crystal & case & functional & remark & thermochemical threshold energy at 0 K [eV] \\
\hline
the gas-phase dissociative electron attachment e⁻ + TaF5(OH2) → TaF4(OH2)⁻ (as loosely held pieces) + F & - & PBE0-D3(BJ)//ωB97X-D3(BJ) & not checked against measurements & 4.57 \\
the gas-phase ion-pair formation e⁻ + BH3 → BH2⁺ + H⁻ + e⁻ & - & B2GP-PLYP-D3(BJ)//ωB97X-D3(BJ) & not checked against measurements & 12.11 \\
gas-phase dissociative ionization e⁻ + AlMe(tBu) → Al(tBu) + CH3⁺ + 2 e⁻ & - & ωB97M-V//ωB97X-D3(BJ) & not checked against measurements & 11.55 \\
the gas-phase dissociative electron attachment e⁻ + SiCl2(SMe) → SiCl(SMe)⁻ + Cl & - & PBE0-D3(BJ)//ωB97X-D3(BJ) & not checked against measurements & 1.97 \\
the gas-phase dissociative electron attachment e⁻ + As(SiMe3)Cl2 → As(SiMe3)Cl⁻ + Cl & - & r2SCAN-D4//ωB97X-D3(BJ) & not checked against measurements & 1.57 \\
gas-phase dissociative ionization e⁻ + Rh(iPr-amd) → Rh⁺ + iPr-amd + 2 e⁻ & iPr-amd: N,N'-diisopropylacetamidinato & ωB97M-V//ωB97X-D3(BJ) & not checked against measurements; a ground state's spin is unsure; spin-contaminated; an atom's spin-orbit lowering may be too small & 10.26 \\
the gas-phase dissociative ionization e⁻ + GeMe2(NH2) → GeMe(NH2)⁺ + CH3 + 2 e⁻ & - & B2GP-PLYP-D3(BJ)//ωB97X-D3(BJ) & not checked against measurements & 9.57 \\
the gas-phase ion-pair formation e⁻ + MoEtCl → MoEt⁺ (rearranged) + Cl⁻ + e⁻ & - & PBE0-D3(BJ)//ωB97X-D3(BJ) & not checked against measurements & 7.51 \\
formation of [SH]⁻ and rearranged [Ta(SH)2]⁺ from Ta(SH)3(g) by an electron-impact ion-pair process & - & B2GP-PLYP-D3(BJ)//ωB97X-D3(BJ) & not checked against measurements; a ground state's spin is unsure; the neutral has a lower form & 7.67 \\
the gas-phase ion-pair formation e⁻ + Co(CO)3(NO) → Co(CO)2(NO)⁻ + CO⁺ + e⁻ & - & r2SCAN-D4//ωB97X-D3(BJ) & not checked against measurements & 13.71 \\
reaction MgH(CH=CH2)(g) + e⁻ → MgH⁻(g) + C2H3(g) & - & PBE0-D3(BJ)//ωB97X-D3(BJ) & not checked against measurements & 2.10 \\
gas-phase dissociative ionization e⁻ + BH(OiPr) → B(OiPr)⁺ + H + 2 e⁻ & - & B2GP-PLYP-D3(BJ)//ωB97X-D3(BJ) & not checked against measurements & 10.79 \\